Calculated properties

Formula & Case & Functional & Remark & Most-stable-site segregation energy, bulk RuAl same-site reference, negative when bound [eV] \\
\hline
Σ9(221)[1$\bar{1}$0] STGB in CsCl-type RuAl with Al substituted for Ru & 1.25 solute atoms per nm² & r2SCAN & not checked against measurements & -0.70 \\